DFT results

Within ωB97M-V/SMD//B3LYP-D4, Ge-Ge scission by HF2⁻(aq) (Ge model cluster: GeF3-GeH3) (microsolvated by 3 extra waters, 1 mol/L etchant, associative route) (remark: this method missed its lab check; the change with temperature is unreliable; B3LYP-D4 and ωB97M-V disagree, so the saddle may be misplaced; ωB97M-V's barriers for Ge and SiGe are far above those from measured etch rates) is found to have a Δ‡G at 80 °C (greatest increase from the reactants or any preceding local minimum) of 139.9 kJ/mol and a log10 k (Eyring, per bond, k in s⁻¹, 80 °C, 1 M etchant) of -7.8.
Within ωB97M-V/SMD//B3LYP-D4, the wet chemical oxidation of the Ge-Sn bond in GeSn (cluster model Ge(OH)3-SnH3) by HO2⁻ in water (3 additional explicit water molecules, 1 M etchant, stepwise oxidation) (remark: this method missed its lab check; the change with temperature is unreliable) is found to have a Δ‡G at 80 °C (greatest increase from the reactants or any preceding local minimum) of 69.4 kJ/mol and a log10 k (Eyring, per bond, k in s⁻¹, 80 °C, 1 M etchant) of 2.6.
Within ωB97M-V/SMD//B3LYP-D4, the aqueous cleavage of the B-N bond of B(OH)2-NHB(NH2)2 (a cluster model of boron nitride) by H3PO4 (microsolvated by 3 extra waters, 1 mol/L etchant, associative route) (remark: this method missed its lab check; the change with temperature is unreliable) is found to have a Δ‡G at 80 °C (greatest increase from the reactants or any preceding local minimum) of 49.2 kJ/mol, a log10 k (Eyring, per bond, k in s⁻¹, 80 °C, 1 M etchant) of 5.6, a Δ‡G at 160 °C (greatest increase from the reactants or any preceding local minimum) of 67.0 kJ/mol and a log10 k (Eyring, per bond, k in s⁻¹, 160 °C, 1 M etchant) of 4.9.
Within ωB97M-V/SMD//B3LYP-D4, the aqueous cleavage of the Si-O bond of Si(OH)3-OH by HO2⁻ (keeping its O-O bond) (microsolvated by 3 extra waters, 1 mol/L etchant, associative route) (remark: this method missed its lab check; the change with temperature is unreliable) is found to have a Δ‡G at 80 °C (greatest increase from the reactants or any preceding local minimum) of 60.8 kJ/mol and a log10 k (Eyring, per bond, k in s⁻¹, 80 °C, 1 M etchant) of 3.9.
the aqueous cleavage of the Ge-H bond of GeH(GeH3)F-H (a cluster model of germanium) by water (3 further explicit waters, in pure water, associative path) was studied in ωB97M-V/SMD//B3LYP-D4 (remark: this method missed its lab check; the change with temperature is unreliable; ωB97M-V's barriers for Ge and SiGe are far above those from measured etch rates), where its Δ‡G at 80 °C (greatest increase from the reactants or any preceding local minimum) equals 151.9 kJ/mol, its log10 of the Eyring rate constant per bond (s⁻¹) in pure water at 80 °C equals -9.6, its Δ‡G at 160 °C (greatest increase from the reactants or any preceding local minimum) equals 165.8 kJ/mol and its log10 of the Eyring rate constant per bond (s⁻¹) in pure water at 160 °C equals -7.0.
the aqueous oxidation of the Si-H bond of Si(GeH3)(SiH3)(OH)-H (a cluster model of SiGe) by H2O2 (3 further explicit waters, etchant at 1 mol/L, multistep oxidation) was studied in ωB97M-V/SMD//B3LYP-D4 (remark: this method missed its lab check; the change with temperature is unreliable), where its Δ‡G at 80 °C (greatest increase from the reactants or any preceding local minimum) equals 138.5 kJ/mol and its log10 k (Eyring, per bond, k in s⁻¹, 80 °C, 1 M etchant) equals -7.6.
Within ωB97M-V/SMD//B3LYP-D4, the aqueous cleavage of the Si-N bond of Si(NHSiH3)2F-NHSiH3 (a cluster model of silicon nitride) by OH⁻ with N(CH3)4⁺ (3 further explicit waters, etchant at 1 mol/L, its parts already together, associative path) (remark: this method missed its lab check; the change with temperature is unreliable; ωB97M-V's Si-N barriers are far below those from measured etch rates) is found to have a Δ‡G at 80 °C (greatest increase from the reactants or any preceding local minimum) of 45.4 kJ/mol and a log10 k (Eyring, per bond, k in s⁻¹, 80 °C, 1 M preassociated etchant) of 6.2.
the aqueous cleavage of the Si-N bond of Si(NH2)3-N(SiH3)2 (a cluster model of silicon nitride) by NH2OH (by its O) (microsolvated by 3 extra waters, 1 mol/L etchant, associative route) was studied in ωB97M-V/SMD//B3LYP-D4 (remark: this method missed its lab check; the change with temperature is unreliable; ωB97M-V's Si-N barriers are far below those from measured etch rates), where its Δ‡G at 80 °C (greatest increase from the reactants or any preceding local minimum) equals 82.1 kJ/mol and its log10 k (Eyring, per bond, k in s⁻¹, 80 °C, 1 M etchant) equals 0.7.
Within ωB97M-V/SMD//B3LYP-D4, the aqueous cleavage of the Si-F bond of Si(OH)3-F by water (helped by NH4⁺) (microsolvated by 3 extra waters, 1 mol/L etchant, associative route) (remark: this method missed its lab check; the change with temperature is unreliable) is found to have a Δ‡G at 80 °C (greatest increase from the reactants or any preceding local minimum) of 87.7 kJ/mol and a log10 k (Eyring, per bond, k in s⁻¹, 80 °C, 1 M etchant) of -0.1.
Within ωB97M-V/SMD//B3LYP-D4, the aqueous oxidation of the Si-H bond of Si(OSiH3)(SiH3)2-H (a cluster model of silicon's native oxide) by peracetic acid (3 further explicit waters, etchant at 1 mol/L, multistep oxidation) (remark: this method missed its lab check; the change with temperature is unreliable) is found to have a Δ‡G at 80 °C (greatest increase from the reactants or any preceding local minimum) of 117.0 kJ/mol and a log10 k (Eyring, per bond, k in s⁻¹, 80 °C, 1 M etchant) of -4.4.
aqueous-phase Si–N bond cleavage by H2O in the silicon nitride model cluster Si(NHSiH3)3-NH2 (associative mechanism, in pure water, 3 extra water molecules treated explicitly) was studied in ωB97M-V/SMD//B3LYP-D4 (remark: this method missed its lab check; the change with temperature is unreliable; ωB97M-V's Si-N barriers are far below those from measured etch rates), where its Δ‡G at 80 °C (greatest increase from the reactants or any preceding local minimum) equals 99.2 kJ/mol, its log10 of the Eyring rate constant per bond (s⁻¹) in pure water at 80 °C equals -1.8, its Δ‡G at 160 °C (greatest increase from the reactants or any preceding local minimum) equals 114.2 kJ/mol and its log10 of the Eyring rate constant per bond (s⁻¹) in pure water at 160 °C equals -0.8.
Within ωB97M-V/SMD//B3LYP-D4, the aqueous cleavage of the Ge-Sn bond of GeH3-SnH3 (a cluster model of GeSn) by HF2⁻ (3 further explicit waters, etchant at 1 mol/L, direct path with no adduct) (remark: this method missed its lab check; the change with temperature is unreliable) is found to have a Δ‡G at 80 °C (greatest increase from the reactants or any preceding local minimum) of 132.3 kJ/mol and a log10 k (Eyring, per bond, k in s⁻¹, 80 °C, 1 M etchant) of -6.7.
Within ωB97M-V/SMD//B3LYP-D4, the Si–N bond-breaking reaction between HF2⁻ and a cluster mimicking silicon nitride (Si(NH2)2(OH)-N(SiH3)2) under aqueous conditions (microsolvated by 3 extra waters, 1 mol/L etchant, associative route) (remark: this method missed its lab check; the change with temperature is unreliable; probably overstates the barrier, as another protonated group would leave first; ωB97M-V's Si-N barriers are far below those from measured etch rates) is found to have a Δ‡G at 80 °C (greatest increase from the reactants or any preceding local minimum) of 61.5 kJ/mol and a log10 k (Eyring, per bond, k in s⁻¹, 80 °C, 1 M etchant) of 3.8.
Within ωB97M-V/SMD//B3LYP-D4, the silicon nitride wet-etch step in which aqueous H3O⁺ breaks the Si-N bond of the model cluster Si(NHSiH3)2(NH2)-NH2 by acid hydrolysis (microsolvated by 3 extra waters, 1 mol/L etchant, associative route) (remark: this method missed its lab check; the change with temperature is unreliable; the vibrations don't confirm a saddle; ωB97M-V's Si-N barriers are far below those from measured etch rates) is found to have a Δ‡G at 80 °C (greatest increase from the reactants or any preceding local minimum) of 22.3 kJ/mol, a log10 k (Eyring, per bond, k in s⁻¹, 80 °C, 1 M etchant) of 9.6, a Δ‡G at 160 °C (greatest increase from the reactants or any preceding local minimum) of 33.4 kJ/mol and a log10 k (Eyring, per bond, k in s⁻¹, 160 °C, 1 M etchant) of 8.9.
Within ωB97M-V/SMD//B3LYP-D4, the aqueous cleavage of the Si-C bond of Si(OH)2F-CH3 (a cluster model of a low-k organosilicate) by F⁻ (3 further explicit waters, etchant at 1 mol/L, associative path) (remark: this method missed its lab check; the change with temperature is unreliable) is found to have a Δ‡G at 80 °C (greatest increase from the reactants or any preceding local minimum) of 184.8 kJ/mol and a log10 k (Eyring, per bond, k in s⁻¹, 80 °C, 1 M etchant) of -14.5.
Within ωB97M-V/SMD//B3LYP-D4, NH3-mediated Al–N bond hydrolysis in Al(OH)2(H2O)–NHAl(OH)2(H2O) (AlN cluster model) in water (hydrolytic pathway, 1 M etchant, 3 added explicit waters) (remark: this method missed its lab check; the change with temperature is unreliable; the metal has fewer neighbors than in many solids, so may react far more easily than its film; the metal may hold too few waters; ωB97M-V's barriers on metals are below measured ones; forms with a further bridge, which can be much lower, were left out) is found to have a Δ‡G at 80 °C (greatest increase from the reactants or any preceding local minimum) of 53.2 kJ/mol and a log10 k (Eyring, per bond, k in s⁻¹, 80 °C, 1 M etchant) of 5.0.